Simulation summary

PBEsol + harmonic transition-state theory on rescaled r2SCAN geometries and vibrations predicts that C migration by the interstitial mechanism in W (Im-3m) (remark: the same calculation in r2SCAN missed its lab check on diffusivities) has a log10 diffusivity (m²/s, T = 100 °C) of -27.0, a log10 diffusivity (m²/s, T = 400 °C) of -17.9, a log10 diffusivity (m²/s, T = 800 °C) of -13.7, an apparent activation energy of the diffusion coefficient at 400 °C of 1.51 eV and a log10 D_0 (D_0 in m²/s, T = 400 °C) of -6.6.

r2SCAN meta-GGA gives amorphous indium gallium oxide (2:1 In:Ga) with one O replaced by N (at an O site with original bond lengths of 1.85 and 1.87 Å (Ga–O) and 2.30 Å (In–O)) (remark: a learned potential made the glass; not checked against measurements, and a related check on crystals missed; one site in one model; may include the glass's own relaxation) an ε(+/-) − E_v of 1.13 eV.

LAK on r2SCAN geometries gives InP (F-43m) with Se on 6.25% of the P sites (1.2×10²¹ cm⁻³) (periodic array of neutral dopants, at the undoped r2SCAN+rVV10 lattice, no spin-orbit coupling) (remark: not checked against measurements; the sampled k-points may miss some valleys) an E_F − E_C (undoped host with the same number of electrons in jellium) of 0.907 eV.

HISS + transition-state theory with a kT/h prefactor predicts that an O vacancy near the interface of the (001) face of monoclinic HfO2 on amorphous SiO2 (6.0 Å into the amorphous SiO2 from interface 1, total charge +1, reaction: Si-H-Si → Si-Si + H on a nearby anion) (remark: one path at one site in one model; not checked against measurements) has a common logarithm of the forward rate coefficient in s⁻¹, with zero-point correction, at 125 °C of -14.5, a common logarithm of the forward rate coefficient in s⁻¹, with zero-point correction, at 400 °C of -3.0, a zero-point-corrected log10 of the reverse reaction rate in s⁻¹ at 125 °C of -4.8 and a zero-point-corrected log10 of the reverse reaction rate in s⁻¹ at 400 °C of 2.7.

HSE06 hybrid DFT gives interstitial N in InGaZnO4 (P2/m) (with its cations ordered, net spin 1 μB at charge +2 and 2 μB at charge +1, in a metastable form at charge +2) (remark: one charge is never the lowest (negative U)) a ΔQ in the one-dimensional configuration coordinate diagram (+2/+1) of 5.27 amu^½ Å and a maximum displacement of any atom between the q = +2 and q = +1 geometries of 0.41 Å.

scalar-relativistic r2SCAN predicts that a single gas-phase pair of neutral As and Bi atoms (most stable electronic state found, plus sign indicates excess positive charge on the Bi side) has a dipole moment function μ(R) at R = 0.8 Å of -1.37 D, a dipole moment function μ(R) at R = 0.9 Å of -0.73 D, a dipole moment function μ(R) at R = 1 Å of -0.26 D, a dipole moment function μ(R) at R = 1.1 Å of 0.04 D, a dipole moment function μ(R) at R = 1.2 Å of 0.20 D and a dipole moment function μ(R) at R = 1.3 Å of 0.29 D.

LAK on r2SCAN geometries gives a Ga atom (bonded to 4 O; 3.00 Å from the defect) at an O vacancy holding one H (charge +1; as H on metal; the missing O was bonded to 2 In and 2 Zn; nearest metals Zn at 1.8 Å, In at 2.2 Å, Zn at 2.6 Å, In at 3.1 Å and Ga at 3.1 Å) in amorphous In-Ga-Zn oxide (In:Ga:Zn = 3:1:1) (remark: such values missed their lab check; a learned potential made the glass) a ⁷¹Ga QCC (C_Q) of -17.4 MHz.

ωB97M-V//r2SCAN+rVV10 predicts that the reaction O-BCl2* + NH3 → O-BCl(NH2)* + HCl (co-reactant's ligand exchange; following O-H* + BCl3 → O-BCl2* + HCl; the grafted B is bonded to one O of the surface) on α-cristobalite SiO2(101) with 4.9 single silanols per nm² (1.63 nm² cell) (remark: not checked against measurements) has an adsorption energy prior to reaction, negative for binding of -1.52 eV and a ΔE_rxn from the separated reactants to the separated products, at the most favourable site found of -0.48 eV.

r2SCAN meta-GGA predicts that O at a (10-12)[1-210] STGB in hcp Ru (solute coverage 1.46 atoms/nm²) (remark: this method missed its lab check) has an impurity segregation energy at its preferred segregation site, relative to its preferred site in bulk ruthenium (negative if bound) of -1.27 eV.

transition-state theory on r2SCAN+rVV10 with PBEsol's prefactor gives an isolated Mo adatom at the B-type step (triangular microfacet) on Rh(111) (remark: this method missed its lab check on barriers; the adatom is metastable, as it's lower once it enters or rearranges the surface; the slab's magnetism may be an artefact) an adatom jump rate per path on the terrace at 25 °C of 110000 s⁻¹, an adatom jump rate per path on the terrace at 100 °C of 3.6e+06 s⁻¹, an adatom jump rate per path on the terrace at 250 °C of 1.8e+08 s⁻¹ and an adatom jump rate per path on the terrace at 400 °C of 1.6e+09 s⁻¹.

ωB97X-D3(BJ) predicts that gaseous LaCl3 (name: lanthanum trichloride) has an ω_1 (harmonic, 6 modes in ascending order) of 26 cm-1, an ω_2 (harmonic, 6 modes in ascending order) of 73 cm-1, an ω_3 (harmonic, 6 modes in ascending order) of 76 cm-1, an ω_4 (harmonic, 6 modes in ascending order) of 323 cm-1, an ω_5 (harmonic, 6 modes in ascending order) of 346 cm-1 and an ω_6 (harmonic, 6 modes in ascending order) of 346 cm-1.

ωB97M-V//ωB97X-D3(BJ) predicts that the gas-phase dissociation AsH2(tBu) → AsH(tBu) + H (remark: not checked against measurements) has a 0 K bond dissociation energy of 3.09 eV.

LAK + Boltzmann transport with a constant mean free path predicts that CaAu (Cmcm) (r2SCAN-optimized geometry with lattice parameters a < c < b) (remark: the same calculation in r2SCAN missed its lab check; a component's sign depends on the scattering that is assumed) has an ordinary R_H at 295 K (H ∥ a, low-field limit, negative if electron-like) of -0.495 ×10⁻¹⁰ m³/C, an ordinary R_H at 295 K (H ∥ b, low-field limit, negative if electron-like) of 0.228 ×10⁻¹⁰ m³/C, an ordinary weak-field Hall coefficient at 295 K with the field along the c axis (negative for electron-like carriers) of -1.73 ×10⁻¹⁰ m³/C and a low-field ordinary Hall constant at 295 K, averaged over field directions (positive if hole-like) of -0.666 ×10⁻¹⁰ m³/C.

rev-vdW-DF2//r2SCAN+rVV10 predicts that the removal of one surface atom as H2O(g) on HCl/hydroxylated β-Ga2O3(010) (HCl coverage 0.7 nm⁻², initial terminal OH 5.8 nm⁻², initial bridging OH 5.8 nm⁻²) (surface unit cell of 1.37 nm²) (remark: not checked against measurements; an upper bound) has an E_removal (easiest site found, any ligands from the surface) of 0.83 eV.

r2SCAN meta-GGA predicts that 4H-SiC (P63mc) with Al on 2.08% of the Si sites (1.0×10²¹ cm⁻³) (periodic array of neutral dopants, site beside 4 C (hexagonal), at the undoped r2SCAN lattice, site symmetry 3m, no spin-orbit coupling) (remark: the same calculation in HSE06 missed its lab check; another form is close in energy, and other methods may prefer it) has a Drude effective mass for an equal density of holes in the rigid bands of the undoped host of 1.08 m_0 and a ħω_p (unscreened, undoped host in the RBA, equal hole density) of 1.13 eV.

ωB97M-V//ωB97X-D3(BJ) predicts that gaseous Si(CH2Ph)(OMe)3 (name: (benzyl)trimethoxysilane) has a C 2p AO contribution to the ionized MO (vertical ionization) of 91 % and an RMS radius of the orbital vacated by vertical ionization of 2.1 Å.

PBEsol ΔSCF on r2SCAN+rVV10 geometries gives a surface Hf atom (bonded to 6 O, and to N of the adsorbate; 1.6 Å below the adsorbate-free surface's top heavy atom) beside the adsorbed product of the step O-H* + SiMe2(NMe2)2 → O-SiMe2(NMe2)* + HNMe2 on hydroxylated monoclinic HfO2(-111) surface (2.3 terminal OH/nm², 2.3 bridging OH/nm²) (θ = 0.76 nm⁻²) (remark: its lab check passed, but had no case like this; its calibration, in a metal, may not carry over; the product may have lower forms; less sure for a transition metal in a compound) a Hf 4f7/2 core-level binding energy (CLBE, from the surface's pre-adsorption vacuum level, aligned to one measured peak) of 21.15 eV.

PBEsol on HSE06 geometries predicts that the H_i–Va_Ga center in gallium(III) nitride (GaN) (charge 0, spin 1, about Cs symmetry, nucleus: Ga with 4 N at 1.88 to 1.99 Å, 3.29 Å from the atom with the most spin, mean of 2 alike) (remark: the isotropic part lacks core polarization) has a gallium-69 contact hyperfine constant of -17.5 MHz and a ⁶⁹Ga anisotropic hyperfine parameter b (A∥ = a + 2b) of -0.70 MHz.

transition-state theory on r2SCAN+rVV10 gives the reaction O-H* + HfCl4 → O-HfCl3* + HCl at a full inhibitor layer of (dimethylamino)trimethylsilane (bound by SiMe3(NMe2) + H* → SiC3H9* + C2H7N; 2.7 per nm²), less one molecule per cell, on a-Al2O3 with a surface OH coverage of 7.2 per nm² (1.11 nm² surface unit cell, gas-phase pressure of 10 Pa) (remark: not checked against measurements; one patch of a glass that a learned potential made; the slab has a lower form; with estimated vibrations) an Arrhenius activation energy of the surface reaction starting from the adsorbed state at 250 °C of 0.88 eV, a lg(A/s⁻¹) for the forward reaction of the adsorbed reactant, T = 250 °C of 13.1, a log10(k/s⁻¹) from the adsorbed state at 250 °C of 4.7, a log10 k_r (reverse reaction, k_r in s⁻¹) at 250 °C of 12.0 and a log10 of the reaction probability at 250 °C of 0.0.

DFT-LDA gives HfO2 in the tetragonal P42/nmc structure with Gd replacing 12.5% of the cations, charge-balanced by vacancies on 3.12% of the O sites (epitaxial constraint: polar phase (111), biaxial strain -2%, orientation of lowest energy for this phase, 1 SQS, Hf28Gd4O62) (remark: the same calculation in r2SCAN+rVV10 missed its lab check; the tetragonal cell is distorted, and is tetragonal only on average) a one third of the trace of the static dielectric tensor at fixed strain of 30.4, a zero-frequency out-of-plane permittivity, strain-clamped, with the fourfold axis roughly 55° from the film normal of 33.2, a lowest eigenvalue of the clamped static dielectric tensor of 24.9, a middle principal static relative permittivity at fixed strain of 30.7 and a largest principal static dielectric constant at fixed strain of 35.6.

HSE06 on r2SCAN geometries gives the (0001) Shockley partial with b = 1/3⟨1-100⟩ and 30° character in aluminum nitride (AlN) (P63mc) (Burgers vector 1/3⟨1-100⟩, line along ⟨11-20⟩, glide plane (0001), core structure: Al core: glide set, with its core atoms paired along the line; N core: glide set, unreconstructed, dipole array with cores 14 Å apart) (remark: not checked against measurements; the cell has little or no gap, so it may not be converged) an average line energy of the Al- and N-terminated dislocation cores, sum of core, elastic strain and fault terms of 1.028 eV/Å.

a mean-field microkinetic model on optB88-vdW//rev-vdW-DF2 (worse than guessing on published processes) predicts that ABC-type thermal ALD of Ir on Ir(111) (A = Ir(C2H4)2Cp, B = O3, C = H2) (doses: 10 Pa for 2 s then 100 Pa for 10 s then 100 Pa for 10 s, with 5 s purges) (remark: this model missed its lab check; the model has no sink for the precursor's carbon, so any that stays limits growth; no growth of Ir; that may be false, as this functional puts deposition too far uphill; not yet steady) has a net GPC (Ir, 100 °C) of 0.042 atoms/nm².

r2SCAN+rVV10 predicts that CO2/monolayer MoS2, freestanding (molecularly adsorbed at 0.72 per nm²) (remark: not checked against measurements) has an adsorption energy (negative if bound) of -0.18 eV.

ωB97X-D3(BJ) gives gaseous V(iPr)Cl3 (name: trichloro(isopropyl)vanadium) a distance from central V to ligand C of 1.963 Å, a shortest V–Cl bond length (central atom to ligand) of 2.138 Å, a longest centre–ligand distance r_max(V–Cl) of 2.154 Å, a minimum bond angle θ(C–V–Cl) of 99 deg, a largest C–V–Cl bond angle of 107 deg and a smallest Cl–V–Cl valence angle of 110 deg.

r2SCAN + Boltzmann transport with a constant relaxation time predicts that YRhIn (P-62m) (crystal structure from r2SCAN) (remark: this method missed its lab check on Hall coefficients for a constant mean free path; so anisotropic that a polycrystal's value can lie far from the mean) has an ordinary R_H at 295 K (H ∥ a, low-field limit, negative if electron-like) of -0.983 ×10⁻¹⁰ m³/C, an ordinary weak-field Hall coefficient at 295 K with the field along the c axis (negative for electron-like carriers) of -8.42 ×10⁻¹⁰ m³/C and a low-field ordinary Hall constant at 295 K, averaged over field directions (positive if hole-like) of -3.46 ×10⁻¹⁰ m³/C.

RPBE//rev-vdW-DF2 gives surface decomposition of MoOI3* to MoI3* + O* on the Si termination of tetragonal-phase MoSi2(112) (remark: the saddle has no imaginary mode on a rigid slab; further bonds break past the saddle) a barrier height from the adsorbed reactant to the transition state of 0.07 eV.

CCSD(T)//ωB97X-D3(BJ) predicts that the gas-phase dissociative ionization e⁻ + SiMe2(NHMe) → SiMe(NHMe) + CH3⁺ + 2 e⁻ (remark: not checked against measurements) has a thermochemical onset at 0 K of 11.77 eV.

r2SCAN meta-GGA gives copper in place of an zirconium atom in amorphous Zr41Si11N48 (mean value over the sites sampled) (remark: not checked against measurements; a learned potential made the glass; other atoms move most in some hops; some hops don't start from their lowest state; only 2 sites gave a value; sites were chosen for an easy hop of the host's atom) a vacancy exchange barrier with a neighboring Zr vacancy of 0.18 eV.

optB88-vdW//rev-vdW-DF2 gives the reaction 5/4 Mo3Si(s) + SiH4(g) → 3/4 Mo5Si3(s) + 2 H2(g) (remark: not checked against measurements) an electronic energy change of the reaction, ΔE of -0.76 eV, a reaction free energy at 200 °C with each gas at 1 bar of -1.29 eV, a reaction free energy at 300 °C with each gas at 1 bar of -1.38 eV and a reaction free energy at 400 °C with each gas at 1 bar of -1.49 eV.

rev-vdW-DF2//r2SCAN+rVV10 gives the reaction C2H5* → H* + C2H4(g) (β-hydride elimination; the group's β H atom goes to a surface Si atom that is two bonds from its site) at the two atoms of one dimer (Si-C2H5 and Si-H) on otherwise clean Si(001)-(2×1) surface (surface cell area 2.36 nm²) (remark: not checked against measurements; a state with two lone dangling bonds may have a lower, spin-polarized form) an activation energy of 1.74 eV, a reverse barrier height with respect to the products in their adsorbed state of 0.46 eV and an E_a,overall incl. desorption (largest energy increase from any state to a later one) of 1.96 eV.

rev-vdW-DF2//r2SCAN+rVV10 predicts that the reaction O-H* + InEt3 → O-InEt2* + C2H6 (first ligand exchange) on hydroxylated rutile-SnO2(110) carrying 4.7 terminal OH nm⁻² and 4.7 bridging OH nm⁻² (surface cell area 1.29 nm²) (remark: not checked against measurements; other bonds change too; sensitive to the slab's thickness) has an adsorption energy prior to reaction, negative for binding of -0.71 eV, a ΔE_rxn from the separated reactants to the separated products of -1.90 eV, an energy change from separated reactants to products still adsorbed on the surface of -2.13 eV and a desorption energy E_des (gaseous product) of 0.22 eV.

PBE0-D3(BJ)//ωB97X-D3(BJ) gives the gas-phase dissociative ionization e⁻ + SbMe2(NHMe) → SbMe2⁺ + NHMe + 2 e⁻ (remark: not checked against measurements) a thermochemical onset at 0 K of 9.89 eV.